DFT results

| compound | symmetry | case | functional | remark | result |
|---|---|---|---|---|---|
| LaCuF6 | R-3m | in the AcCuF6 lattice | PBEsol+DMFT | - | largest lasting moment of a d shell in the paramagnet 1.790 μB; largest instantaneous moment of a d shell 1.839 μB |
| Re2IrNi3Ga2 | P-4m2 | - | PBEsol+DMFT | - | largest lasting moment of a d shell in the paramagnet 0.066 μB; largest instantaneous moment of a d shell 1.046 μB; mass enhancement of the quasiparticles 1.098 |
| B20 manganese silicide | P2_13 | - | PBEsol+DMFT | - | largest lasting moment of a d shell in the paramagnet 0.659 μB; largest instantaneous moment of a d shell 1.956 μB; mass enhancement of the quasiparticles 1.813 |
| cubic BaFeO3 | Pm-3m | +1.2% uniaxial strain along [001] | PBEsol+DMFT | - | largest lasting moment of a d shell in the paramagnet 3.814 μB; largest instantaneous moment of a d shell 3.969 μB |
| Co4PtNi4 | I4/mmm | - | PBEsol+DMFT | - | largest lasting moment of a d shell in the paramagnet 1.028 μB; largest instantaneous moment of a d shell 1.684 μB; mass enhancement of the quasiparticles 2.400 |
| Fe2Pt3Ni2 | Cm | - | PBEsol+DMFT | - | largest lasting moment of a d shell in the paramagnet 2.631 μB; largest instantaneous moment of a d shell 2.834 μB |
| dicobalt triselenide | P2_1/m | uniaxially strained by +1% along [001] | PBEsol+DMFT | - | largest lasting moment of a d shell in the paramagnet 0.155 μB; largest instantaneous moment of a d shell 1.368 μB; mass enhancement of the quasiparticles 1.272 |
| Cr3WTi2C6 | C2/m | uniaxially strained by -4.5% along [010] | PBEsol+DMFT | - | largest lasting moment of a d shell in the paramagnet 0.916 μB; largest instantaneous moment of a d shell 2.084 μB; mass enhancement of the quasiparticles 1.811 |
| NbMoTi6 | P4/mmm | - | PBEsol+DMFT | - | largest lasting moment of a d shell in the paramagnet 0.277 μB; largest instantaneous moment of a d shell 1.776 μB; mass enhancement of the quasiparticles 1.236 |
| MgNiGaO4 | Imma | biaxial ε∥ = +0.5%, (100) plane | PBEsol+DMFT | - | largest lasting moment of a d shell in the paramagnet 0.960 μB; largest instantaneous moment of a d shell 1.373 μB; mass enhancement of the quasiparticles 3.929 |
| RuMn2Al3 | P4/mmm | - | PBEsol+DMFT | - | largest lasting moment of a d shell in the paramagnet 2.247 μB; largest instantaneous moment of a d shell 2.744 μB |
| TaNbVWTe8 | Cm | biaxial ε∥ = +3%, (100) plane | PBEsol+DMFT | - | largest lasting moment of a d shell in the paramagnet 1.231 μB; largest instantaneous moment of a d shell 2.196 μB; mass enhancement of the quasiparticles 1.678 |
| Ni3Ag2Cu2 | C2/m | - | PBEsol+DMFT | - | largest lasting moment of a d shell in the paramagnet 0.290 μB; largest instantaneous moment of a d shell 1.010 μB; mass enhancement of the quasiparticles 2.115 |
| NaRuFeP2 | F222 | I-4m2 order | PBEsol+DMFT | - | largest lasting moment of a d shell in the paramagnet 0.391 μB; largest instantaneous moment of a d shell 1.743 μB; mass enhancement of the quasiparticles 1.365 |
| vanadium(IV) sulfide | P6_3/mmc | in the NbS2 lattice | PBEsol+DMFT | - | largest lasting moment of a d shell in the paramagnet 0.611 μB; largest instantaneous moment of a d shell 1.858 μB; mass enhancement of the quasiparticles 1.589 |
| BaLaNiSbO6 | Cm | pressure: 4 GPa | PBEsol+DMFT | - | largest lasting moment of a d shell in the paramagnet 1.860 μB; largest instantaneous moment of a d shell 1.900 μB |
| Mg5BeNiO8 | Immm | - | PBEsol+DMFT | - | largest lasting moment of a d shell in the paramagnet 0.047 μB; largest instantaneous moment of a d shell 1.165 μB |
| Co3Pd2Ni | Imma | - | PBEsol+DMFT | - | largest lasting moment of a d shell in the paramagnet 1.746 μB; largest instantaneous moment of a d shell 1.927 μB |
| ZrTi3O8 | Cm | - | PBEsol+DMFT | - | largest lasting moment of a d shell in the paramagnet 0.035 μB; largest instantaneous moment of a d shell 1.174 μB |
| CaRu2BPb2 | P4/mmm | - | PBEsol+DMFT | - | largest lasting moment of a d shell in the paramagnet 0.074 μB; largest instantaneous moment of a d shell 1.445 μB; mass enhancement of the quasiparticles 1.087 |
| LaCoSn6 | P4/mmm | pressure: 0.5 GPa | PBEsol+DMFT | - | largest lasting moment of a d shell in the paramagnet 0.300 μB; largest instantaneous moment of a d shell 1.370 μB; mass enhancement of the quasiparticles 1.161 |
| AlMnSb2O8 | Cmmm | - | PBEsol+DMFT | - | largest lasting moment of a d shell in the paramagnet 3.909 μB; largest instantaneous moment of a d shell 3.984 μB |
| CaRhCoP2 | I-4m2 | pressure: 4 GPa | PBEsol+DMFT | - | largest lasting moment of a d shell in the paramagnet 0.410 μB; largest instantaneous moment of a d shell 1.410 μB; mass enhancement of the quasiparticles 1.530 |
| MgNi2Al | P4/mmm | - | PBEsol+DMFT | - | largest lasting moment of a d shell in the paramagnet 0.062 μB; largest instantaneous moment of a d shell 0.906 μB; mass enhancement of the quasiparticles 1.211 |
| FeSn4 | P4/mcc | - | PBEsol+DMFT | - | largest lasting moment of a d shell in the paramagnet 0.460 μB; largest instantaneous moment of a d shell 1.768 μB; mass enhancement of the quasiparticles 1.460 |
| NbWMoS6 | P3m1 | - | PBEsol+DMFT | - | largest lasting moment of a d shell in the paramagnet 0.196 μB; largest instantaneous moment of a d shell 1.734 μB; mass enhancement of the quasiparticles 1.124 |
| Cs2NaRuC6N6 | Fm-3m | - | PBEsol+DMFT | - | largest lasting moment of a d shell in the paramagnet 0.761 μB; largest instantaneous moment of a d shell 1.524 μB |
| CaPbCu4O6 | Pmm2 | - | PBEsol+DMFT | - | largest lasting moment of a d shell in the paramagnet 0.821 μB; largest instantaneous moment of a d shell 0.936 μB |
| NbW6Al | P4/mmm | - | PBEsol+DMFT | - | largest lasting moment of a d shell in the paramagnet 0.000 μB; largest instantaneous moment of a d shell 1.691 μB; mass enhancement of the quasiparticles 1.007 |
| HfZrTi2V2Ru2 | P-4m2 | - | PBEsol+DMFT | not the ground state | largest lasting moment of a d shell in the paramagnet 1.978 μB; largest instantaneous moment of a d shell 2.573 μB |
| corundum-type Ti2O3 | R-3c | +3% uniaxial strain along [1-100], other dimensions held | PBEsol+DMFT | - | largest lasting moment of a d shell in the paramagnet 0.178 μB; largest instantaneous moment of a d shell 1.325 μB; mass enhancement of the quasiparticles 1.379 |
| V2MoSe4Te2 | P3m1 | - | PBEsol+DMFT | - | largest lasting moment of a d shell in the paramagnet 0.659 μB; largest instantaneous moment of a d shell 1.885 μB; mass enhancement of the quasiparticles 1.626 |